First-principles data

crystal & system & method & remark & infrared intensity (per cell, field normal to the surface) [km/mol] \\
\hline
α-cristobalite SiO₂(101) surface with 4.9 single silanol groups per nm² & band of the O-C stretch of CH3 bonded to O (one mode per cell) at the reacting site after the step O-H* + Hf(MeCp)2Me(OMe) → O-Hf(MeCp)Me(OMe)* + MeCpH, supercell cross-section 1.6 nm² & rev-vdW-DF2 & not checked against measurements; the product may have lower forms & 40 \\